Simulation summary

Formula, Space group, System, Method, Result, measured
Na2Mn3Cl8, #166, spins up-up-down, B1WC, net magnetic moment μ 0.38 μB per atom, -
ZrO2, #29, -, PBEsol, heat of formation -3.55 eV per atom, "ZrO2 (monoclinic, P21/c): formation enthalpy = -262.3 kcal/mol (298 K)"
Mn2IrN, P-6m2, -, SevenNet-0 (machine-learned potential), mean atomic volume 11.3 Å³/atom, -
SmCr2Si2, I4/mmm, -, PBEsol, lattice constant a 3.794 angstrom; cell parameter along the c axis 10.89 angstrom; ρ_calc 6.580 g/cm3; average distance from each atom to its closest neighbor 2.509 angstrom, -